{"formula": "NiCuIn4(101)", "sg": "P4/mmm", "case": "7.1 Å thick", "xc": "r²SCAN", "mean NN distance [Å]": 2.662, "distance between the top and bottom atomic planes of the slab [Å]": 5.473, "minimum distance between any two atoms [Å]": 2.634}
{"formula": "TiNbCAs(11-20)", "sg": "P-3m1", "case": "6.5 Å thick", "xc": "r²SCAN", "mean NN distance [Å]": 2.211, "distance between the top and bottom atomic planes of the slab [Å]": 5.612, "minimum distance between any two atoms [Å]": 2.047}
{"formula": "Ni4Zn3Ge(100)", "sg": "I4/mmm", "case": "3.8 Å thick", "xc": "r²SCAN", "mean NN distance [Å]": 2.411, "distance between the top and bottom atomic planes of the slab [Å]": 2.621, "minimum distance between any two atoms [Å]": 2.372}
{"formula": "RbBa2TaO5", "sg": "Immm", "case": "(010) surface, 12.9 Å film", "xc": "HSE06", "mean NN distance [Å]": 2.205, "distance between the top and bottom atomic planes of the slab [Å]": 12.06, "minimum distance between any two atoms [Å]": 1.927}
{"formula": "TiFeP", "sg": "P-62m", "case": "(10-10) surface, 15.3 Å film", "xc": "PBEsol", "mean NN distance [Å]": 2.339, "distance between the top and bottom atomic planes of the slab [Å]": 14.26, "minimum distance between any two atoms [Å]": 2.236}
{"formula": "CaNiGa2", "sg": "Cmcm", "case": "(110) surface, 3.7 Å film", "xc": "r²SCAN", "mean NN distance [Å]": 2.406, "distance between the top and bottom atomic planes of the slab [Å]": 2.574, "minimum distance between any two atoms [Å]": 2.275}
{"formula": "Sr5Si4", "sg": "C2/m", "case": "(010) surface, 9.6 Å film", "xc": "r²SCAN", "mean NN distance [Å]": 2.838, "distance between the top and bottom atomic planes of the slab [Å]": 7.802, "minimum distance between any two atoms [Å]": 2.365}
{"formula": "SrCa8Pd6", "sg": "R-3", "case": "(11-20) surface, 8.6 Å film", "xc": "r²SCAN", "mean NN distance [Å]": 2.782, "distance between the top and bottom atomic planes of the slab [Å]": 6.852, "minimum distance between any two atoms [Å]": 2.644}
{"formula": "PdAuNiSn2(11-20)", "sg": "P3m1", "case": "8.7 Å thick", "xc": "r²SCAN", "mean NN distance [Å]": 2.604, "distance between the top and bottom atomic planes of the slab [Å]": 7.034, "minimum distance between any two atoms [Å]": 2.476}
{"formula": "ZrNbCGe(11-20)", "sg": "P-3m1", "case": "6.5 Å thick", "xc": "r²SCAN", "mean NN distance [Å]": 2.277, "distance between the top and bottom atomic planes of the slab [Å]": 5.075, "minimum distance between any two atoms [Å]": 2.098}
{"formula": "InSbTe3", "sg": "P2/m", "case": "freestanding sheet, 1L", "xc": "r2SCAN+D3(BJ)", "mean NN distance [Å]": 2.961, "distance between the outermost atomic planes [Å]": 7.252, "cell parameter a [Å]": 4.236, "lattice parameter b [Å]": 7.330}
{"formula": "CaSb2O4", "sg": "C2/m", "case": "freestanding sheet, 2-layer-thick film", "xc": "r2SCAN+D3(BJ)", "mean NN distance [Å]": 2.009, "distance between the outermost atomic planes [Å]": 15.57, "average layer-to-layer distance [Å]": 9.419}
{"formula": "α-cristobalite germania(001)", "case": "7.2 Å thick", "xc": "r²SCAN", "mean NN distance [Å]": 1.710, "distance between the top and bottom atomic planes of the slab [Å]": 6.353, "minimum distance between any two atoms [Å]": 1.628}
{"formula": "Pt5NiGe4", "sg": "Amm2", "case": "(010) surface, 5.2 Å film", "xc": "r²SCAN", "mean NN distance [Å]": 2.445, "distance between the top and bottom atomic planes of the slab [Å]": 3.412, "minimum distance between any two atoms [Å]": 2.359}
{"formula": "Pt5In2(010)", "sg": "Cccm", "case": "12.2 Å thick", "xc": "r²SCAN", "mean NN distance [Å]": 2.669, "distance between the top and bottom atomic planes of the slab [Å]": 11.20, "minimum distance between any two atoms [Å]": 2.624}
{"formula": "MnAg3S4(100)", "sg": "I-42m", "case": "5.6 Å thick", "xc": "r²SCAN", "mean NN distance [Å]": 2.257, "distance between the top and bottom atomic planes of the slab [Å]": 5.888, "minimum distance between any two atoms [Å]": 2.132}